DFT results

HSE06+rVV10 on r2SCAN+rVV10 geometries run on one W atom on unsupported monolayer h-BN with one missing N atom (remark: not checked against measurements; assumes that the spin changes freely; leaving the opening costs more) finished: barrier to pass through the sheet from where it lands (from above) = 2.75 eV, barrier to pass through the sheet from where it lands (from below) = 2.75 eV
ωB97M-V/SMD//B3LYP-D4 with 12 explicit outer waters and a learned potential's vibrations run on aqueous conversion of [Nb(SO4)(OH)3(H2O)2] (octahedral, singlet, ligand bound by 1 sulfuryl O) to [NbO(SO4)(OH)(H2O)3] (pentagonal bipyramidal, singlet, ligand bound by 2 sulfuryl O), balanced by liquid water; ligand, in any protonation state: sulfate (remark: not checked against measurements; unsure by about 10 kJ/mol) finished: standard Gibbs energy change at 25 °C = 1.0 kJ/mol
r2SCAN-D4//ωB97X-D3(BJ) run on gas-phase dissociative electron attachment e⁻ + SiMe3(SMe) → SiMe2(SMe) + CH3⁻ (remark: not checked against measurements) finished: thermochemical threshold energy at 0 K = 3.65 eV
r2SCAN + transition-state theory with a kT/h prefactor run on a-Al2O3/a-InGaZn4O7 interface with a nearby oxygen vacancy, 0.7 Å into the amorphous Al2O3 from interface 1, total charge +1, reaction: H in the O vacancy → the vacancy + H on a nearby anion (remark: one path at one site in one model; the products have a lower arrangement; not checked against measurements) finished: log10 of the zero-point-corrected reverse rate per second (at 125 °C) = 5.1, log10 of the zero-point-corrected reverse rate per second (at 400 °C) = 8.5
LAK run on an O vacancy in a stack of amorphous Al2O3 between TiN(001) electrodes, 6.8 Å from the electrode's outer plane at interface 2, in the amorphous Al2O3, at a site bonded to 3 Al, 8.6×10¹³ per cm² (remark: one site in one model) finished: charge state at the electrode's Fermi level = 0.00 e
r2SCAN+rVV10 with its own Born charges and ε∞ run on SrTiO3 with the perovskite structure, (111) film at +3% biaxial strain, space group Cc, pseudocubic axes a ≤ b ≤ c, single domain at 0 K and fixed strain (remark: this method missed its lab check; the cell is polar, so this may be a frozen ferroelectric's response; omits the quantum motion that keeps real SrTiO3 non-polar) finished: static permittivity along a = 57.2, static permittivity along b = 100, static permittivity along c = 102
harmonic transition-state theory on r2SCAN+rVV10//rev-vdW-DF2 run on dissociation of adsorbed CHCCHCHCCH into adsorbed CHCCHCHCC and H on Ru(10-11) (remark: the same calculation in rev-vdW-DF2 missed its lab check on barriers) finished: log10 of the forward rate constant in s⁻¹ (200 °C) = 7.3, log10 of the forward rate constant in s⁻¹ (300 °C) = 8.3, log10 of the forward rate constant in s⁻¹ (400 °C) = 9.0, log10 of the backward rate constant in s⁻¹ (300 °C, per site at unit coverages) = 4.8, log10 of the reaction probability per collision from the gas (300 °C) = 0.0
r2SCAN+rVV10 run on wurtzite-structure (B4) CoO(0001) with 5.7 bridging OH per nm², standing in for the native oxide of cobalt, reaction Ru(tmm)(CO)3 → Ru(tmm)(CO)2* + CO (Ru(tmm)(CO)3 = tricarbonyl(trimethylenemethane)ruthenium), 1.40 nm² cell finished: Ru-O distance at the transition state (a bond that the reaction forms) = 2.84 Å, Ru-C distance at the transition state (a bond that the reaction breaks) = 2.81 Å, lower bound on the transition state's imaginary frequency = 75 cm-1
HSE run on an O vacancy near the interface of SiO2 on Si(001), 0.0 Å into the Si from interface 1, total charge 0, reaction: Si-Si + HF → Si-F + H-Si (remark: one path at one site in one model; an end point may not be fully relaxed; more than one step, with one saddle converged; the reactants have a lower arrangement; not checked against measurements) finished: forward barrier = 1.53 eV
HSE run on diamond cubic Si [Fd-3m], O interstitial defect next to a N interstitial defect, charge 0, spin 1/2, about Cs symmetry, nucleus: O with 2 Si at 1.64 to 1.66 Å, part of the defect, 2.87 Å from the atom with the most spin (remark: this charge is never the stable one) finished: net p spin on the atom (in its PAW sphere) = 0.001 electrons
rev-vdW-DF2 run on SiIOH* dissociation to SiOH* + I* over the Ru/Si-terminated CsCl-type RuSi(110) slab (remark: not checked against measurements) finished: reaction energy (each species adsorbed separately) = -0.43 eV
ωB97X-D3(BJ) run on reactant complex of the gas-phase abstraction Al(CH3CH(CH3)O)(CH3)2 + OH → Al(CH3CH(CH3)O)(CH2)(CH3) + H2O, doublet finished: C-H distance (bond that the reaction breaks) = 1.09 Å, C-H Mayer bond order (bond that the reaction breaks) = 0.95, O-H distance (bond that the reaction forms) = 3.01 Å, O-H Mayer bond order (bond that the reaction forms) = 0.00
ωB97M-V//ωB97X-D3(BJ) run on gas-phase dissociation HfMe(OMe)⁺ → Hf(OMe) + CH3⁺ (remark: not checked against measurements) finished: dissociation energy at 0 K = 6.40 eV
rev-vdW-DF2 on r2SCAN+rVV10 geometries run on one Hf atom on unsupported monolayer h-BN with one missing N atom (remark: the same calculation in r2SCAN+rVV10 missed its lab check; a lower state that displaces an atom of the sheet isn't counted) finished: binding energy (at its deepest site, against the free atom, positive if bound) = 3.81 eV, energy relative to an adatom on the pristine sheet (at its deepest site) = -3.03 eV
harmonic transition-state theory on RPBE//rev-vdW-DF2 run on CHCHCHCHC* -> CHCHCHCH* + C* at the Si-terminated tetragonal MoSi2 (112) surface (remark: the surface itself rearranges; the barrier may be too low, as DFT didn't follow the whole path; the saddle is mainly another motion than the bond's breaking) finished: log10 of the forward rate constant in s⁻¹ (200 °C) = -9.6, log10 of the forward rate constant in s⁻¹ (300 °C) = -5.4, log10 of the forward rate constant in s⁻¹ (400 °C) = -2.4, log10 of the backward rate constant in s⁻¹ (300 °C, per site at unit coverages) = 3.3
PBEsol on rescaled r2SCAN geometries run on Cu [Fm-3m], Cl–vacancy complex, vacancies in equilibrium, under 1 bar each of HCl and H2, if no compound forms (remark: not checked against measurements) finished: log10 of the solubility in Cl atoms per host atom (100 °C) = -38.5, log10 of the solubility in Cl atoms per host atom (400 °C) = -23.0, log10 of the solubility in Cl atoms per host atom (800 °C) = -15.7
ωB97M-V/SMD//B3LYP-D4 run on aqueous-phase scission of the tungsten–oxygen bond in WO2(OH)-OWO2OH (a molecular model for WO3) by H2O2 (whose oxygen–oxygen bond stays intact), 3 further explicit waters, etchant at 1 mol/L, a path on which the metal first binds the new group (remark: this method missed its lab check; a lower path may exist; the metal has fewer neighbors than in many solids, so may react far more easily than its film; the metal may hold too few waters; ωB97M-V's barriers on metals are below measured ones; forms with a further bridge, which can be much lower, were left out) finished: gas-phase electronic part of the Gibbs energy barrier at 25 °C = 109.4 kJ/mol, continuum solvation part of the Gibbs energy barrier at 25 °C = -35.2 kJ/mol, zero-point part of the Gibbs energy barrier at 25 °C = -10.0 kJ/mol, thermal enthalpy part of the Gibbs energy barrier at 25 °C = -3.4 kJ/mol, entropic (-TΔS) part of the Gibbs energy barrier at 25 °C = 5.6 kJ/mol
r2SCAN with HSE06 band edges run on LiNbO3-type LiTaO3, substitutional In on the Li site, with the pure elements as reservoirs (remark: not checked against measurements) finished: formation energy with Fermi level in mid gap = 0.97 eV, most stable charge with Fermi level in mid gap = 2 e
PBEsol ΔSCF on HSE06+D3(BJ) geometries run on amorphous HfO2 film on a monolayer of WSe2, O atom (bonded to 3 Hf at 2.08 to 2.13 Å; 1.5 Å into the amorphous HfO2 from the interface) in a stack (remark: atoms' shifts narrowly missed their lab check; one small model of the interface) finished: core-level O 1s binding-energy shift (relative to the mean line inside the amorphous HfO2) = -0.13 eV, initial-state part of the O 1s shift (relative to the mean line inside the amorphous HfO2) = -0.06 eV, final-state (screening) part of the O 1s shift (relative to the mean line inside the amorphous HfO2) = -0.07 eV
r2SCAN+rVV10 run on Mo/o-Hf0.5Zr0.5O2/Mo stack in short circuit ((001)-oriented Pca2_1 film, (110)-oriented metal), 8 cation planes thick, ordered alloy, bcc Mo strained to fit the film, abrupt single-domain model, polarization counted from cubic fluorite, with 1 O added for each outermost cation at its top interface (remark: not checked against measurements) finished: difference between the polarities in the two interfaces' mean electron barrier (polarized up minus down) = -0.11 eV, energy difference between the polarities (polarized up minus down) = -0.36 J/m², voltage on the top electrode that makes both polarities equally stable (to first order) = 0.35 V
RPBE//r2SCAN+rVV10 run on initially unpassivated NiAl(110) with chlorine adsorbed to an areal density of 4.3 atoms/nm², reaction HCl(g) → Cl(surface) + 1/2 H2(g), 0.92 nm² cell (remark: r2SCAN+rVV10 missed its lab check) finished: mean reaction energy (from zero up to this coverage) = -0.58 eV
r2SCAN+rVV10 run on SiH2Cl2 on fluorinated α-Al2O3(0001) with 15.3 bridging F/nm², coverage 0.73 per nm², intact finished: deformation energy of the surface = 0.00 eV, deformation energy of the adsorbate = 0.00 eV, interaction energy of the deformed adsorbate and surface = -0.27 eV, nonlocal dispersion term of the adsorption energy = -0.21 eV, zero-point energy change on adsorption = 0.01 eV, highest harmonic wavenumber of the adsorbate = 2283 cm-1
optB88-vdW//rev-vdW-DF2 run on Cl_ad on the Co/Si-terminated (110) facet of CoSi2 (remark: the same calculation in rev-vdW-DF2 missed its lab check) finished: adsorption energy (negative if bound) = -3.34 eV, formation energy (against HCl(g) and H2(g)) = -1.14 eV
r²SCAN run on an extra Mo atom in amorphous Zr2Al2O7, charge 0, mean over cells' lowest sites (remark: this method missed its lab check; a learned potential made the glass) finished: distance from Mo to its nearest atom = 2.10 Å
r2SCAN with HSE06 band edges run on ScAl7N8 [Cm], substitutional Zn on the Sc site, an ordered alloy, with the pure elements as reservoirs (remark: not checked against measurements) finished: formation energy with Fermi level in mid gap = 3.33 eV, most stable charge with Fermi level in mid gap = -1 e
rev-vdW-DF2//r2SCAN+rVV10 run on β-ZrF4(100), reaction Zr(THF)2* + 4 F* → Zr vacancy + ZrF4(THF)2(g) at a top Zr atom (originally bonded to 6 F), 1.54 nm² cell (remark: not checked against measurements) finished: desorption energy of the etch product = 3.08 eV
GGA-PBEsol run on anatase TiO2:Ge (1 Ge_Ti per 8 f.u.), stress-free, space group P-42m, the ideal anatase cell's axes a ≤ b (remark: not checked against measurements) finished: lattice constant a = 3.754 Å, lattice constant b = 3.754 Å, lattice constant c = 9.581 Å, volume per formula unit = 33.75 Å³
harmonic transition-state theory on r2SCAN+rVV10//rev-vdW-DF2 run on dissociation of adsorbed MoO2Cl into adsorbed MoOCl and O on Mo(321) (remark: the same calculation in rev-vdW-DF2 missed its lab check on barriers) finished: log10 of the forward rate constant in s⁻¹ (200 °C) = 8.7, log10 of the forward rate constant in s⁻¹ (300 °C) = 9.4, log10 of the forward rate constant in s⁻¹ (400 °C) = 9.9, log10 of the backward rate constant in s⁻¹ (300 °C, per site at unit coverages) = 5.2
ωB97X-V run on product complex for the gas-phase ligand-exchange reaction WOF4 + Al(CH3)3 → WO(CH3)F3 + Al(CH3)2F, singlet finished: W-F distance (bond that the reaction breaks) = 2.23 Å, W-F Mayer bond order (bond that the reaction breaks) = 0.29, Al-C distance (bond that the reaction breaks) = 4.56 Å, Al-C Mayer bond order (bond that the reaction breaks) = 0.00, W-C distance (bond that the reaction forms) = 2.10 Å, W-C Mayer bond order (bond that the reaction forms) = 1.11
PBE0-D3(BJ) on r2SCAN+rVV10 geometries run on a-BN with sp² hybridization, one HF molecule, at one cell's lowest site, centred 2.47 Å from the nearest atom of the undisturbed glass, closest contact H to N 1.52 Å (remark: not checked against measurements; the glass is a bond-switching model; for the intact gas, which may also react with the glass) finished: solution energy (from the free gas, negative if bound) = -0.45 eV
a collision-limit estimate on PBE0-D3(BJ) run on the gas-phase reaction ZnMe(OEt) → Zn(OEt) + Me (remark: not checked against measurements) finished: log10 of an upper bound on the high-pressure rate constant in s⁻¹ (200 °C) = -16.1, log10 of an upper bound on the high-pressure rate constant in s⁻¹ (300 °C) = -10.1, log10 of an upper bound on the high-pressure rate constant in s⁻¹ (400 °C) = -6.0
GGA-PBEsol run on ZrO2, tetragonal, S.G. P42/nmc, cation sites 3.12% La and 3.12% Ta, stress-free, one quasi-random Zr30LaTaO64 cell (remark: the same calculation in r2SCAN+rVV10 missed its lab check) finished: energy relative to the polar Pca21 phase = 22.4 meV per formula unit